Computed values

| compound | case | method | remark | mean energy of reaction for building up this coverage from zero [eV] |
|---|---|---|---|---|
| initially bare Rh(111), after adsorbing 5.4 I per nm² | reaction HI(g) → I(surface) + 1/2 H2(g), 0.75 nm² cell | rev-vdW-DF2//r2SCAN+rVV10 | r2SCAN+rVV10 missed its lab check; r2SCAN+rVV10's magnetism here may be an artefact | -2.15 |